Relaxed structures from a DFT study of the reaction B(C2H5)3(g) → B(C2H5)2* + C2H5* (dissociative adsorption; B(C2H5)2 goes to the N atom and C2H5 to the Al atom) at two top atoms that face each other across a trough (bare Al and bare N) on clean AlN(10-10)

They can include metastable forms, forms that only their symmetry keeps from distorting, and reference structures, such as a clean host or a free molecule. Many lattices were held, and may come from another functional. Learned potentials proposed many of the starting structures, and made any amorphous part.

A slab (48 Al, 1 B, 6 C, 31 H and 48 N atoms), relaxed in r2SCAN+rVV10 with the first 48 atoms held:
134
Lattice="12.4152 0 0 0 9.9456 0 0 0 25" pbc="T T F"
H 0 4.48 6
H 3.104 4.48 6
H 6.208 4.48 6
H 9.311 4.48 6
H 0 9.453 6
H 3.104 9.453 6
H 6.208 9.453 6
H 9.311 9.453 6
H 0 2.213 6.542
H 3.104 2.213 6.542
H 6.208 2.213 6.542
H 9.311 2.213 6.542
H 0 7.186 6.542
H 3.104 7.186 6.542
H 6.208 7.186 6.542
H 9.311 7.186 6.542
Al 0 0 7.501
Al 3.104 0 7.501
Al 6.208 0 7.501
Al 9.311 0 7.501
N 0 1.898 7.501
N 3.104 1.898 7.501
N 6.208 1.898 7.501
N 9.311 1.898 7.501
Al 0 4.973 7.501
Al 3.104 4.973 7.501
Al 6.208 4.973 7.501
Al 9.311 4.973 7.501
N 0 6.871 7.501
N 3.104 6.871 7.501
N 6.208 6.871 7.501
N 9.311 6.871 7.501
Al 1.552 2.486 8.397
Al 4.656 2.486 8.397
Al 7.76 2.486 8.397
Al 10.863 2.486 8.397
N 1.552 4.385 8.397
N 4.656 4.385 8.397
N 7.76 4.385 8.397
N 10.863 4.385 8.397
Al 1.552 7.459 8.397
Al 4.656 7.459 8.397
Al 7.76 7.459 8.397
Al 10.863 7.459 8.397
N 1.552 9.357 8.397
N 4.656 9.357 8.397
N 7.76 9.357 8.397
N 10.863 9.357 8.397
N 1.555 1.87 10.174
N 4.656 1.879 10.172
N 7.75 1.87 10.18
N 10.862 1.876 10.188
Al 1.55 4.937 10.194
Al 4.657 4.935 10.192
Al 7.758 4.935 10.197
Al 10.862 4.928 10.197
N 1.557 6.85 10.179
N 4.657 6.842 10.168
N 7.754 6.849 10.181
N 10.864 6.841 10.172
Al 1.559 9.91 10.196
Al 4.657 9.922 10.184
Al 7.754 9.909 10.197
Al 10.866 9.915 10.191
Al 3.104 2.491 11.048
Al 3.119 7.44 11.047
Al 9.314 7.449 11.034
Al 0 7.45 11.035
Al 0.01 2.475 11.059
Al 6.202 2.488 11.062
Al 9.298 2.475 11.06
N 0.001 4.359 11.083
N 3.104 4.376 11.078
N 6.207 4.373 11.085
N 9.309 4.359 11.085
Al 6.194 7.441 11.052
N 0.003 9.337 11.082
N 3.125 9.328 11.094
N 6.187 9.33 11.095
N 9.314 9.335 11.075
N 3.099 1.854 12.841
N 0.015 1.849 12.902
N 9.292 1.85 12.898
N 6.192 1.856 12.875
Al 0.005 4.911 12.949
Al 3.112 4.925 12.942
N 3.134 6.848 12.88
N 6.18 6.839 12.887
N 9.319 6.806 12.859
N 12.413 6.813 12.861
Al 0 9.893 12.946
Al 3.094 9.915 12.916
Al 6.23 9.918 12.921
Al 9.321 9.893 12.936
Al 6.197 4.918 12.955
Al 9.303 4.905 12.954
Al 10.861 2.585 13.517
Al 1.553 7.543 13.489
Al 7.765 7.536 13.481
Al 10.864 7.552 13.502
Al 1.576 2.582 13.597
Al 4.632 2.567 13.583
Al 7.73 2.576 13.615
Al 4.661 7.546 13.649
N 4.65 4.34 13.721
N 7.75 4.348 13.731
N 10.864 4.336 13.724
N 1.561 4.356 13.718
N 1.561 9.292 13.696
N 7.766 9.281 13.667
N 10.866 9.303 13.721
N 4.668 9.387 13.85
H 1.843 0.969 15.051
H 7.753 1.15 15.079
H 4.034 6.704 15.315
H 4.33 2.4 15.449
B 4.671 9.926 15.433
H 6.525 2.363 15.737
C 3.881 1.427 15.793
C 2.35 1.609 15.803
H 2.064 2.677 15.772
H 5.638 7.398 15.829
C 7.07 1.423 15.914
H 6.81 9.267 16.019
C 6.164 0.196 16.15
C 4.56 7.352 16.059
H 2.862 8.686 16.061
C 3.934 8.736 16.294
H 1.915 1.24 16.737
H 4.204 1.552 16.836
H 7.736 1.626 16.758
H 4.493 6.669 16.912
H 5.919 0.221 17.222
H 3.999 8.952 17.368

A slab (48 Al, 1 B, 6 C, 31 H and 48 N atoms), relaxed in r2SCAN+rVV10 with the first 48 atoms held:
134
Lattice="12.4152 0 0 0 9.9456 0 0 0 25" pbc="T T F"
H 0 4.48 6
H 3.104 4.48 6
H 6.208 4.48 6
H 9.311 4.48 6
H 0 9.453 6
H 3.104 9.453 6
H 6.208 9.453 6
H 9.311 9.453 6
H 0 2.213 6.542
H 3.104 2.213 6.542
H 6.208 2.213 6.542
H 9.311 2.213 6.542
H 0 7.186 6.542
H 3.104 7.186 6.542
H 6.208 7.186 6.542
H 9.311 7.186 6.542
Al 0 0 7.501
Al 3.104 0 7.501
Al 6.208 0 7.501
Al 9.311 0 7.501
N 0 1.898 7.501
N 3.104 1.898 7.501
N 6.208 1.898 7.501
N 9.311 1.898 7.501
Al 0 4.973 7.501
Al 3.104 4.973 7.501
Al 6.208 4.973 7.501
Al 9.311 4.973 7.501
N 0 6.871 7.501
N 3.104 6.871 7.501
N 6.208 6.871 7.501
N 9.311 6.871 7.501
Al 1.552 2.486 8.397
Al 4.656 2.486 8.397
Al 7.76 2.486 8.397
Al 10.863 2.486 8.397
N 1.552 4.385 8.397
N 4.656 4.385 8.397
N 7.76 4.385 8.397
N 10.863 4.385 8.397
Al 1.552 7.459 8.397
Al 4.656 7.459 8.397
Al 7.76 7.459 8.397
Al 10.863 7.459 8.397
N 1.552 9.357 8.397
N 4.656 9.357 8.397
N 7.76 9.357 8.397
N 10.863 9.357 8.397
N 1.558 1.871 10.177
N 4.653 1.875 10.172
N 7.737 1.874 10.193
N 10.861 1.876 10.189
Al 1.548 4.932 10.189
Al 4.657 4.929 10.189
Al 7.758 4.928 10.193
Al 10.86 4.928 10.193
N 4.658 6.844 10.167
N 7.76 6.847 10.174
N 10.866 6.843 10.169
N 1.552 6.85 10.172
Al 1.563 9.917 10.202
Al 4.656 9.928 10.185
Al 7.758 9.917 10.195
Al 10.871 9.916 10.195
Al 3.109 7.446 11.027
Al 6.203 7.446 11.031
Al 9.317 7.449 11.029
Al 12.414 7.454 11.032
Al 0.013 2.473 11.062
Al 3.115 2.48 11.075
Al 6.171 2.481 11.103
Al 9.294 2.475 11.059
N 3.1 4.367 11.055
N 6.209 4.364 11.072
N 9.308 4.359 11.084
N 12.41 4.359 11.074
N 0.011 9.34 11.095
N 3.134 9.331 11.118
N 6.189 9.337 11.098
N 9.317 9.336 11.077
N 3.094 6.842 12.837
N 6.211 6.825 12.847
N 9.286 1.85 12.903
N 0.012 1.851 12.91
N 3.106 1.854 12.857
N 6.141 1.87 12.938
Al 3.1 4.918 12.898
Al 6.197 4.9 12.925
Al 12.413 4.916 12.933
N 9.326 6.806 12.854
N 12.407 6.821 12.855
Al 3.086 9.929 12.943
Al 6.261 9.94 12.907
Al 9.329 9.894 12.939
Al 9.305 4.905 12.952
Al 0.013 9.9 12.969
Al 10.858 2.587 13.521
Al 1.542 7.545 13.486
Al 7.773 7.532 13.466
Al 10.864 7.557 13.502
Al 1.58 2.588 13.6
Al 7.714 2.583 13.587
Al 4.652 7.403 13.565
N 7.749 4.349 13.728
N 10.863 4.34 13.723
N 1.553 4.369 13.68
N 4.641 4.422 13.688
N 1.574 9.293 13.745
N 7.773 9.275 13.669
N 10.871 9.307 13.731
Al 4.561 2.607 13.869
N 4.735 9.269 13.877
H 7.716 1.006 15.148
H 4.436 6.365 15.209
H 1.948 1.257 15.28
B 4.929 9.359 15.333
H 1.912 3.07 15.634
C 3.909 2.167 15.759
H 2.937 8.449 15.816
C 2.376 2.096 15.877
H 6.435 2.111 15.851
C 7.036 1.207 15.993
C 4.502 6.965 16.158
C 3.967 8.412 16.196
H 6.856 9.043 16.227
C 6.167 9.905 16.208
H 4.298 1.296 16.291
H 4.25 3.023 16.359
H 5.55 6.895 16.467
H 3.918 6.295 16.797
H 7.679 1.388 16.859
H 2.006 1.878 16.887
H 5.783 0.023 17.235
H 3.925 8.707 17.249

A slab (48 Al, 1 B, 6 C, 31 H and 48 N atoms), relaxed in r2SCAN+rVV10 with the first 48 atoms held:
134
Lattice="12.4152 0 0 0 9.9456 0 0 0 25" pbc="T T F"
H 0 4.48 6
H 3.104 4.48 6
H 6.208 4.48 6
H 9.311 4.48 6
H 0 9.453 6
H 3.104 9.453 6
H 6.208 9.453 6
H 9.311 9.453 6
H 0 2.213 6.542
H 3.104 2.213 6.542
H 6.208 2.213 6.542
H 9.311 2.213 6.542
H 0 7.186 6.542
H 3.104 7.186 6.542
H 6.208 7.186 6.542
H 9.311 7.186 6.542
Al 0 0 7.501
Al 3.104 0 7.501
Al 6.208 0 7.501
Al 9.311 0 7.501
N 0 1.898 7.501
N 3.104 1.898 7.501
N 6.208 1.898 7.501
N 9.311 1.898 7.501
Al 0 4.973 7.501
Al 3.104 4.973 7.501
Al 6.208 4.973 7.501
Al 9.311 4.973 7.501
N 0 6.871 7.501
N 3.104 6.871 7.501
N 6.208 6.871 7.501
N 9.311 6.871 7.501
Al 1.552 2.486 8.397
Al 4.656 2.486 8.397
Al 7.76 2.486 8.397
Al 10.863 2.486 8.397
N 1.552 4.385 8.397
N 4.656 4.385 8.397
N 7.76 4.385 8.397
N 10.863 4.385 8.397
Al 1.552 7.459 8.397
Al 4.656 7.459 8.397
Al 7.76 7.459 8.397
Al 10.863 7.459 8.397
N 1.552 9.357 8.397
N 4.656 9.357 8.397
N 7.76 9.357 8.397
N 10.863 9.357 8.397
N 1.553 1.871 10.173
N 4.657 1.875 10.169
N 7.75 1.869 10.18
N 10.857 1.875 10.183
Al 1.551 4.939 10.194
Al 4.658 4.936 10.191
Al 7.758 4.934 10.196
Al 10.861 4.93 10.197
N 4.656 6.843 10.17
N 7.756 6.849 10.179
N 10.867 6.843 10.173
N 1.559 6.851 10.18
Al 1.56 9.907 10.2
Al 4.656 9.918 10.188
Al 7.754 9.908 10.198
Al 10.867 9.912 10.192
Al 0 2.477 11.044
Al 3.109 2.488 11.035
Al 6.196 7.442 11.05
Al 9.315 7.449 11.035
Al 0.002 7.451 11.04
Al 6.201 2.483 11.062
Al 9.296 2.475 11.06
N 0.001 4.362 11.084
N 3.104 4.375 11.078
N 6.206 4.368 11.082
N 9.309 4.359 11.084
Al 3.118 7.442 11.054
N 0.005 9.336 11.085
N 3.125 9.329 11.105
N 6.188 9.331 11.096
N 9.315 9.335 11.074
N 3.104 1.851 12.831
N 0.001 1.848 12.881
N 9.29 1.849 12.898
N 6.186 1.854 12.879
Al 3.112 4.928 12.943
Al 6.202 4.916 12.949
N 0.006 6.818 12.872
N 3.127 6.847 12.889
N 6.189 6.831 12.873
N 9.323 6.805 12.86
Al 3.1 9.91 12.942
Al 6.228 9.911 12.929
Al 9.32 9.893 12.937
Al 0.001 4.917 12.954
Al 9.304 4.905 12.954
Al 0.003 9.895 12.955
Al 1.564 2.59 13.508
Al 10.856 2.586 13.518
Al 7.767 7.535 13.478
Al 1.556 7.563 13.506
Al 10.865 7.555 13.508
Al 4.63 2.579 13.581
Al 7.727 2.573 13.612
N 1.56 4.343 13.715
N 4.652 4.348 13.721
N 7.751 4.343 13.729
N 10.864 4.337 13.723
Al 4.672 7.523 13.652
N 1.561 9.313 13.721
N 7.768 9.28 13.666
N 10.866 9.305 13.719
N 4.679 9.357 13.855
H 7.693 1.186 15.141
H 4.301 6.467 15.223
H 2.771 1.078 15.337
H 4.212 2.126 15.391
B 4.69 9.775 15.487
C 3.769 1.164 15.793
H 6.379 2.29 15.797
H 5.826 7.268 15.8
C 6.986 1.39 15.977
C 4.748 7.15 15.993
H 2.964 8.383 16.035
H 6.863 9.216 16.029
C 6.168 0.101 16.191
C 4.034 8.484 16.274
H 7.63 1.629 16.829
H 4.694 6.435 16.82
H 5.942 0.076 17.267
C 3.582 1.518 17.271
H 2.986 2.425 17.404
H 4.078 8.645 17.357
H 3.065 0.704 17.786
H 4.539 1.672 17.776

A slab (48 Al, 1 B, 6 C, 31 H and 48 N atoms), relaxed in r2SCAN+rVV10 with the first 48 atoms held:
134
Lattice="12.4152 0 0 0 9.9456 0 0 0 25" pbc="T T F"
H 0 4.48 6
H 3.104 4.48 6
H 6.208 4.48 6
H 9.311 4.48 6
H 0 9.453 6
H 3.104 9.453 6
H 6.208 9.453 6
H 9.311 9.453 6
H 0 2.213 6.542
H 3.104 2.213 6.542
H 6.208 2.213 6.542
H 9.311 2.213 6.542
H 0 7.186 6.542
H 3.104 7.186 6.542
H 6.208 7.186 6.542
H 9.311 7.186 6.542
Al 0 0 7.501
Al 3.104 0 7.501
Al 6.208 0 7.501
Al 9.311 0 7.501
N 0 1.898 7.501
N 3.104 1.898 7.501
N 6.208 1.898 7.501
N 9.311 1.898 7.501
Al 0 4.973 7.501
Al 3.104 4.973 7.501
Al 6.208 4.973 7.501
Al 9.311 4.973 7.501
N 0 6.871 7.501
N 3.104 6.871 7.501
N 6.208 6.871 7.501
N 9.311 6.871 7.501
Al 1.552 2.486 8.397
Al 4.656 2.486 8.397
Al 7.76 2.486 8.397
Al 10.863 2.486 8.397
N 1.552 4.385 8.397
N 4.656 4.385 8.397
N 7.76 4.385 8.397
N 10.863 4.385 8.397
Al 1.552 7.459 8.397
Al 4.656 7.459 8.397
Al 7.76 7.459 8.397
Al 10.863 7.459 8.397
N 1.552 9.357 8.397
N 4.656 9.357 8.397
N 7.76 9.357 8.397
N 10.863 9.357 8.397
N 1.56 1.877 10.181
N 4.655 1.87 10.169
N 7.76 1.875 10.173
N 10.87 1.873 10.181
Al 1.556 4.932 10.198
Al 4.656 4.94 10.186
Al 7.751 4.934 10.201
Al 10.859 4.935 10.19
N 1.557 6.845 10.179
N 4.655 6.844 10.172
N 7.751 6.842 10.181
N 10.86 6.846 10.175
Al 1.554 9.913 10.195
Al 4.656 9.909 10.193
Al 7.759 9.908 10.194
Al 10.865 9.91 10.197
Al 6.199 2.473 11.04
Al 9.314 2.477 11.04
Al 9.307 7.45 11.041
Al 0 7.457 11.036
Al 3.113 7.457 11.049
Al 0.012 2.476 11.057
Al 3.115 2.469 11.066
N 3.125 4.36 11.088
N 6.187 4.365 11.106
N 9.307 4.362 11.083
N 12.408 4.361 11.067
Al 6.196 7.445 11.056
N 0.002 9.342 11.088
N 3.105 9.339 11.083
N 6.208 9.327 11.079
N 9.311 9.335 11.086
N 6.215 1.851 12.833
N 9.32 1.844 12.874
N 0.02 1.852 12.902
N 3.114 1.856 12.888
Al 3.091 4.927 12.92
Al 12.405 4.926 12.92
N 3.127 6.827 12.873
N 6.187 6.814 12.898
N 9.305 6.818 12.875
N 12.407 6.825 12.86
Al 3.105 9.898 12.947
Al 6.208 9.897 12.931
Al 6.2 4.914 12.959
Al 9.306 4.917 12.95
Al 0.007 9.896 12.966
Al 9.314 9.892 12.956
Al 7.758 2.574 13.498
Al 10.871 2.589 13.515
Al 1.555 7.549 13.497
Al 7.752 7.561 13.51
Al 10.861 7.563 13.509
Al 4.683 2.475 13.641
Al 1.572 2.6 13.584
Al 4.657 7.578 13.611
N 7.753 4.325 13.713
N 10.862 4.341 13.718
N 1.542 4.368 13.65
N 1.56 9.297 13.724
N 4.661 9.347 13.727
N 7.755 9.312 13.721
N 10.864 9.311 13.728
N 4.622 4.297 13.818
H 4.109 6.553 15.196
H 5.073 1.538 15.301
H 2.539 1.983 15.425
H 6.445 2.616 15.527
B 4.614 4.035 15.465
H 6.515 5.226 15.674
C 5.373 2.519 15.78
H 1.171 3.063 15.917
H 2.55 4.872 15.871
H 5.539 7.435 15.918
C 4.855 6.581 16.027
C 2.209 2.776 16.134
C 5.525 5.208 16.146
C 3.138 4.01 16.2
H 4.208 6.828 16.873
H 2.166 2.214 17.072
H 5.704 5.024 17.212
C 5.295 2.146 17.265
H 3.344 4.182 17.266
H 5.917 1.275 17.486
H 4.274 1.912 17.567
H 5.643 2.978 17.88

A slab (48 Al, 1 B, 6 C, 31 H and 48 N atoms), relaxed in r2SCAN+rVV10 with the first 48 atoms held:
134
Lattice="12.4152 0 0 0 9.9456 0 0 0 25" pbc="T T F"
H 0 4.48 6
H 3.104 4.48 6
H 6.208 4.48 6
H 9.311 4.48 6
H 0 9.453 6
H 3.104 9.453 6
H 6.208 9.453 6
H 9.311 9.453 6
H 0 2.213 6.542
H 3.104 2.213 6.542
H 6.208 2.213 6.542
H 9.311 2.213 6.542
H 0 7.186 6.542
H 3.104 7.186 6.542
H 6.208 7.186 6.542
H 9.311 7.186 6.542
Al 0 0 7.501
Al 3.104 0 7.501
Al 6.208 0 7.501
Al 9.311 0 7.501
N 0 1.898 7.501
N 3.104 1.898 7.501
N 6.208 1.898 7.501
N 9.311 1.898 7.501
Al 0 4.973 7.501
Al 3.104 4.973 7.501
Al 6.208 4.973 7.501
Al 9.311 4.973 7.501
N 0 6.871 7.501
N 3.104 6.871 7.501
N 6.208 6.871 7.501
N 9.311 6.871 7.501
Al 1.552 2.486 8.397
Al 4.656 2.486 8.397
Al 7.76 2.486 8.397
Al 10.863 2.486 8.397
N 1.552 4.385 8.397
N 4.656 4.385 8.397
N 7.76 4.385 8.397
N 10.863 4.385 8.397
Al 1.552 7.459 8.397
Al 4.656 7.459 8.397
Al 7.76 7.459 8.397
Al 10.863 7.459 8.397
N 1.552 9.357 8.397
N 4.656 9.357 8.397
N 7.76 9.357 8.397
N 10.863 9.357 8.397
N 1.56 1.871 10.18
N 4.655 1.88 10.174
N 7.756 1.871 10.175
N 10.863 1.876 10.186
Al 1.553 4.935 10.198
Al 4.655 4.936 10.194
Al 7.76 4.936 10.196
Al 10.864 4.928 10.198
N 1.559 6.849 10.183
N 4.654 6.843 10.171
N 7.755 6.848 10.179
N 10.863 6.841 10.173
Al 1.555 9.909 10.195
Al 4.654 9.922 10.182
Al 7.754 9.91 10.193
Al 10.861 9.915 10.188
Al 6.208 2.493 11.049
Al 6.195 7.438 11.048
Al 9.313 7.449 11.036
Al 12.414 7.45 11.037
Al 0.01 2.475 11.059
Al 3.108 2.492 11.059
Al 9.301 2.475 11.06
N 0.002 4.359 11.085
N 3.105 4.377 11.089
N 6.208 4.377 11.083
N 9.31 4.359 11.084
Al 3.119 7.441 11.056
N 3.123 9.33 11.087
N 6.187 9.326 11.084
N 9.31 9.335 11.075
N 12.41 9.336 11.071
N 6.212 1.856 12.845
N 0.014 1.847 12.897
N 9.297 1.846 12.901
N 3.113 1.859 12.874
N 3.139 6.837 12.905
N 6.183 6.839 12.884
N 9.314 6.809 12.864
N 12.411 6.804 12.863
Al 3.076 9.92 12.907
Al 6.22 9.918 12.898
Al 9.313 9.89 12.936
Al 12.403 9.89 12.931
Al 0.006 4.904 12.955
Al 3.116 4.917 12.966
Al 6.202 4.921 12.956
Al 9.306 4.907 12.953
Al 10.863 2.583 13.521
Al 1.55 7.536 13.492
Al 7.761 7.538 13.494
Al 10.864 7.548 13.506
Al 1.574 2.576 13.602
Al 4.673 2.569 13.575
Al 7.738 2.576 13.601
Al 4.67 7.554 13.642
N 1.559 4.343 13.731
N 4.661 4.336 13.73
N 7.754 4.347 13.726
N 10.862 4.334 13.725
N 1.544 9.282 13.65
N 7.751 9.288 13.672
N 10.859 9.299 13.715
N 4.641 9.392 13.804
H 7.493 0.924 15.023
H 1.64 1.079 15.128
H 4.956 2.143 15.448
B 4.655 9.759 15.419
H 6.365 8.303 15.623
H 4.771 7.493 15.678
C 6.979 1.482 15.831
C 5.462 1.221 15.854
H 2.87 2.196 15.898
H 7.208 2.563 15.866
C 2.305 1.259 15.999
H 2.535 9.081 16.002
C 5.356 8.403 16.054
C 3.186 0.004 16.165
H 7.463 1.068 16.722
H 1.625 1.408 16.844
H 5.15 1.378 16.896
H 3.442 9.922 17.234
C 5.448 8.2 17.561
H 5.998 7.295 17.834
H 4.46 8.145 18.024
H 5.971 9.053 18.008
